DFT results

At the HSE06 + SOC level, L21 AlNbRu₂ shows a undoped Seebeck coefficient (300 K) of -134 μV/K, a undoped Seebeck coefficient (600 K) of -47 μV/K and a undoped Seebeck coefficient (900 K) of -10 μV/K.
According to r²SCAN, GaLiNa₂As₂ [Cmce, No. 64] (T/K = 300) has a median free path (heat carriers) of 20 nm, a median speed (heat carriers) of 2.4 km/s and a median lifetime (heat carriers) of 7.6 ps.
At the r2SCAN + SOC level, p-type transport in AlBaF₅ [P2₁2₁2₁, No. 19] (remark: The holes are so heavy that they may hop rather than move in bands, which the calculation assumes) shows a Seebeck coefficient at 600 K (doping 1e+18 per cm³) of 859 μV/K, a Seebeck coefficient at 600 K (doping 1e+19 per cm³) of 660 μV/K, a Seebeck coefficient at 600 K (doping 1e+20 per cm³) of 462 μV/K and a Seebeck coefficient at 600 K (doping 1e+21 per cm³) of 266 μV/K.
At the r²SCAN level, Mg5Si2O8F2 [P21/c] (at 300 K) shows a frequency below which heat is carried in 100 nm grains (50%) of 117 cm-1 and a frequency below which heat is carried in 100 nm grains (90%) of 244 cm-1.